First-principles data

La2ZnO4 (space group I4/mmm) was studied in PBEsol, where its ΔE_f equals -2.8 eV/atom.
AgIn2 (space group Fm-3m) was studied in LAK, where its ΔE_f equals 0.0 eV/atom.
Within optB88-vdW, Hf3Si4C7 (space group R3m) (remark: doubtful: it includes the strain energy of another functional's geometry) is found to have a ΔE_f of -0.2 eV/atom.
Within PET-OMAD-S (machine-learned potential), cubic PdRuZr2 (space group Fm-3m) is found to have a ΔE_f of -0.6 eV/atom.